{"formula": "diamond cubic Si", "sg": "Fd-3m", "case": "Ag on Si's site, charge -1, spin 1, about C3v symmetry, nucleus: Si with 4 Si at 2.32 to 2.36 Å, 3.82 Å from the atom with the most spin, mean of 3 alike", "xc": "DFT-HSE06", "remark": "the ground state is unsure", "net spin on the atom (in its Voronoi cell) [electrons]": 0.014, "net s spin on the atom (in its PAW sphere) [electrons]": 0.001, "net p spin on the atom (in its PAW sphere) [electrons]": 0.007}
{"formula": "hexagonal La2O3", "sg": "P-3m1", "case": "vacancy of O, charge +1, spin 1/2, on the O site with 6 La at a mean 2.73 Å, about D3d symmetry, nucleus: La with 7 O at 2.35 to 2.75 Å, 3.82 Å from the atom with the most spin, mean of 6 alike", "xc": "r2SCAN on HSE06 geometries", "net spin on the atom (in its Voronoi cell) [electrons]": 0.001}
{"formula": "sinoite (Si2N2O)", "case": "boron-for-silicon substitution next to interstitial hydrogen, charge +1, spin 1/2, about C1 symmetry, nucleus: Si with 1 O at 1.61 Å and 3 N at 1.69 to 1.80 Å, 1.8 Å from the atom with the most spin", "xc": "PBEsol on HSE06 geometries", "net spin on the atom (in its Voronoi cell) [electrons]": -0.001}
{"formula": "GaP", "case": "phosphorus vacancy defect, charge +2, spin 1/2, about C3v symmetry, nucleus: P with 4 Ga at 2.31 to 2.39 Å, 2.31 Å from the atom with the most spin, mean of 3 alike", "xc": "r2SCAN on HSE06 geometries", "remark": "this charge is never the stable one", "net spin on the atom (in its Voronoi cell) [electrons]": 0.016}
{"formula": "baddeleyite-type HfO2", "case": "lanthanum-for-hafnium substitution next to interstitial hydrogen, charge -1, spin 1/2, about C1 symmetry, nucleus: Hf with 7 O at 2.05 to 2.26 Å, 3.46 Å from the atom with the most spin", "xc": "PBEsol on HSE06 geometries", "remark": "this charge is never the stable one", "net spin on the atom (in its Voronoi cell) [electrons]": 0.023}
{"formula": "4H-SiC", "sg": "P63mc, No. 186", "case": "interstitial fluorine next to interstitial oxygen, 4H polytype, charge 0, spin 1/2, about Cs symmetry, nucleus: Si with 4 C at 1.85 to 1.89 Å, 1.85 Å from the atom with the most spin, mean of 2 alike", "xc": "DD-PBE0 on HSE06 geometries", "remark": "this charge is never the stable one", "net spin on the atom (in its Voronoi cell) [electrons]": 0.010}
{"formula": "alpha-quartz SiO2", "case": "nitrogen-for-oxygen substitution next to interstitial hydrogen, charge -1, spin 1/2, about C1 symmetry, nucleus: Si with 4 O at 1.59 to 1.62 Å, 3.85 Å from the atom with the most spin", "xc": "DFT-HSE06", "remark": "this charge is never the stable one", "net spin on the atom (in its Voronoi cell) [electrons]": 0.013, "net s spin on the atom (in its PAW sphere) [electrons]": 0.006, "net p spin on the atom (in its PAW sphere) [electrons]": 0.005, "net d spin on the atom (in its PAW sphere) [electrons]": 0.001}
{"formula": "β-Si3N4", "case": "native nitrogen interstitial, charge 0, spin 1/2, about Cs symmetry, nucleus: Si with 4 N at 1.70 to 1.71 Å, 2.81 Å from the atom with the most spin", "xc": "DD-PBE0 on HSE06 geometries", "net spin on the atom (in its Voronoi cell) [electrons]": 0.008}
{"formula": "α-Al2O3", "sg": "R-3c", "case": "Si on Al's site next to interstitial H, charge -1, spin 1/2, about C3 symmetry, nucleus: Al with 6 O at 1.84 to 1.98 Å, 3.2 Å from the atom with the most spin, mean of 3 alike", "xc": "r2SCAN on HSE06 geometries", "net spin on the atom (in its Voronoi cell) [electrons]": 0.003}
{"formula": "zinc-blende SiGe", "sg": "F-43m", "case": "vacancy of Ge next to interstitial F, an ordered alloy, charge -2, spin 1/2, about Cs symmetry, nucleus: F with 1 Si at 1.62 Å, part of the defect, 2.77 Å from the atom with the most spin", "xc": "DFT-HSE06", "net spin on the atom (in its Voronoi cell) [electrons]": 0.025, "net p spin on the atom (in its PAW sphere) [electrons]": 0.007}
{"formula": "Ge", "case": "lattice vacancy next to interstitial fluorine, at the measured lattice, charge -2, spin 1/2, about C1 symmetry, nucleus: Ge with 4 Ge at 2.46 to 2.52 Å, 2.52 Å from the atom with the most spin", "xc": "r2SCAN on HSE06 geometries", "remark": "probably depends on the cell's size; sensitive to the k-mesh", "net spin on the atom (in its Voronoi cell) [electrons]": 0.055}
{"formula": "ordered Hf0.5Zr0.5O2", "sg": "Pc, No. 7", "case": "interstitial hydrogen, polar orthorhombic phase, Hf and Zr in alternate (001) planes, charge 0, spin 1/2, about C1 symmetry, nucleus: Zr with 7 O at 2.05 to 2.25 Å, 3.53 Å from the atom with the most spin", "xc": "PBEsol on HSE06 geometries", "remark": "this charge is never the stable one", "net spin on the atom (in its Voronoi cell) [electrons]": 0.027}
{"formula": "c-In2O3", "case": "fluorine-for-oxygen substitution next to an indium vacancy defect, charge -1, spin 1/2, on the In site with 6 O at a mean 2.19 Å, about C1 symmetry, nucleus: F with 3 In at 2.21 to 2.31 Å, part of the defect, 4.61 Å from the atom with the most spin", "xc": "PBEsol on HSE06 geometries", "remark": "this charge is never the stable one", "net spin on the atom (in its Voronoi cell) [electrons]": 0.000}
{"formula": "ZnGaInO4", "sg": "P2/m, No. 10", "case": "tungsten-for-indium substitution next to a gallium vacancy defect, Ga and Zn ordered in rows, charge +2, spin 1, on the In site with 6 O at a mean 2.19 Å, about C1 symmetry, nucleus: W with 7 O at 1.79 to 2.44 Å, part of the defect, 4.5 Å from the atom with the most spin", "xc": "DFT-HSE06", "net spin on the atom (in its Voronoi cell) [electrons]": 0.000}
{"formula": "rutile TiO2", "sg": "P42/mnm", "case": "vacancy of O, charge +1, spin 1/2, about Cs symmetry, nucleus: Ti with 6 O at 1.99 to 2.05 Å, with the most spin", "xc": "DD-PBE0 on HSE06 geometries", "remark": "the defect's images may have set the spin's place; its structure isn't quite that of the measured centre", "net spin on the atom (in its Voronoi cell) [electrons]": 0.584}